Computed values

## Si(111), with one F on each top Si atom, etch step (*Si)3SiF + H(g) → (*Si)2SiHF + *Si• (H• breaking the Si-Si back bond), 1.15 nm² cell
rev-vdW-DF2//r²SCAN+rVV10 results
remark: r2SCAN+rVV10 missed its lab check on barriers; its electronic state is in doubt; semilocal DFT tends to lower or remove radicals' barriers; the saddle may be that of another motion
backward reaction barrier: 1.07 eV

## α-cristobalite SiO2(101) with 4.9 F per nm², etch step (*O)3SiF + ClF3(g) → (*O)2SiF2 + *OClF2 (ClF3 breaking the Si-O back bond), 1.63 nm² cell
HSE06-D3(BJ)//r²SCAN+rVV10 results
remark: r2SCAN+rVV10 missed its lab check on barriers; a lower path may exist; other bonds change too
ΔE‡_rev: 0.26 eV